Crystal; System; Theory; Total net spin on hydrogen atoms [electrons]; Total net spin on oxygen atoms [electrons]; Total net spin on silicon atoms [electrons]
alpha-quartz SiO2; complex of a silicon vacancy and hydrogen in an interstitial position (V_{Si}–H_{i}), charge +1, spin 1, about C1 symmetry; r²SCAN on HSE06 geometries; 0.00; 2.00; 0.00